Computed values

KCsBr2 [#166] by GGA-PBEsol → bulk elastic modulus 14 GPa
Cd2Ca3P4 [#12] by GGA-PBEsol → bulk elastic modulus 58 GPa
Ta3MgB8 [#191] by HSE → bulk elastic modulus 254 GPa
Cd5ZnS4Se2 [#8] by PET-OMat-S (machine-learned potential) → bulk elastic modulus 52 GPa
Al3InN2P2 [#156] by HSE → bulk elastic modulus 112 GPa
ZnIn2GeO6 [R3] by GGA-PBEsol → bulk elastic modulus 146 GPa
Tl2SnTe [I-42d] by SevenNet-0 (machine-learned potential) → bulk elastic modulus 34 GPa
Nb3HfCN3 [#156] by GGA-PBEsol → bulk elastic modulus 315 GPa
CaYSe2 [P4/mmm] by MACE-MPA-0 (machine-learned potential) → bulk elastic modulus 62 GPa
HgAg2GeTe4 [#82] by GGA-PBEsol → bulk elastic modulus 47 GPa
ZnCuNiLu [#160] by PET-OMat-S (machine-learned potential) → bulk elastic modulus 82 GPa
Y2SbSe [P4/mmm] by DFT-LDA → bulk elastic modulus 79 GPa
Sn2Pb4SeSTe4 [#8] by GGA-PBEsol → bulk elastic modulus 48 GPa
Pd2Sc [#70] by PET-OMat-S (machine-learned potential) → bulk elastic modulus 128 GPa
Ag2CdSe4 [I41/a] by GGA-PBEsol → bulk elastic modulus 56 GPa
Y3Si2N3O4 [#119] by MACE-MPA-0 (machine-learned potential) → bulk elastic modulus 207 GPa